First-principles data

Task: estimate the LDA on r²SCAN+rVV10 geometries result for a wurtzite Al₀.₆₇Sc₀.₃₃N(0001) thin-film capacitor with its top and bottom Pt(111) electrodes shorted together (8 cation planes thick, ordered alloy with zigzag chains of the rarer cation, fcc Pt strained to fit the film, abrupt single-domain model, polarized from bottom to top, with one added H atom in the layer of cation plane 6 from the bottom, one per 55 Å², neutral cell) (remark: not checked against measurements).
Answer: incorporation energy of the added H relative to H₂ at 0 K, uncorrected 0.16 eV

Q: What does spin-polarized r²SCAN+rVV10 on geometries relaxed without spin give for (001)-oriented polar orthorhombic Hf₀.₅Zr₀.₅O₂ (space group Pca2_1) between short-circuited titanium-terminated TiN(111) electrodes (8 cation planes thick, ordered alloy, rock-salt TiN strained to fit the film, abrupt single-domain model, polarization counted from cubic fluorite, polarized from bottom to top, with one added H atom in the bottom electrode, one per 79 Å², neutral cell) (remark: not checked against measurements; the film became distorted at an interface)?
A: The incorporation energy of the added H relative to H₂ at 0 K, uncorrected is 2.00 eV.

Task: estimate the LDA on r²SCAN+rVV10 geometries result for the short-circuited W(110)/Pca2_1-Hf₀.₅Zr₀.₅O₂(001)/W(110) heterostructure (8 cation planes thick, ordered alloy, bcc W strained to fit the film, abrupt single-domain model, polarization counted from cubic fluorite, polarized from bottom to top, with one added H atom in the top electrode, one per 79 Å², neutral cell) (remark: not checked against measurements).
Answer: incorporation energy of the added H relative to H₂ at 0 K, uncorrected 0.14 eV

Q: What does RPBE on r²SCAN+rVV10 geometries give for the short-circuited Mo(110)/Pca2_1-Hf₀.₅Zr₀.₅O₂(001)/Mo(110) heterostructure (8 cation planes thick, ordered alloy, bcc Mo strained to fit the film, abrupt single-domain model, polarization counted from cubic fluorite, polarized from bottom to top, with one added H atom in the top electrode, one per 79 Å², neutral cell) (remark: not checked against measurements)?
A: The incorporation energy of the added H relative to H₂ at 0 K, uncorrected is 0.70 eV.